DFT results

Within DFT (r2SCAN), a (110) film of HfIrSn (around 9 angstroms thick, outermost iridium swapped out for platinum) is found to have a workfunction of 4.5 eV.